Calculated properties

transition-state theory on optB88-vdW//r2SCAN+rVV10 predicts that the reaction O-[C3H9Si]* + MoCp2H2 → O-MoH(C5H5)2* + [C3H9Si]H (MoCp2H2 = bis(cyclopentadienyl)dihydridomolybdenum) at a full inhibitor layer of (dimethylamino)trimethylsilane (bound by SiMe3(NMe2) + H* → SiC3H9* + C2H7N; 2.8 per nm²) on amorphous SiO$_{2}$ film surface with an areal OH density of 4.1/nm² (1.45 nm² supercell, gas pressure 10 Pa) (remark: not checked against measurements; a spectator ligand has slipped on or left its metal; one patch of a glass that a learned potential made; the slab has a lower form; with estimated vibrations) has a base-10 logarithm of the per-site net rate in s⁻¹ at 150 °C, assuming no competing reactions of -32.6, a base-10 logarithm of the per-site net rate in s⁻¹ at 250 °C, assuming no competing reactions of -26.4 and a base-10 logarithm of the per-site net rate in s⁻¹ at 350 °C, assuming no competing reactions of -22.2.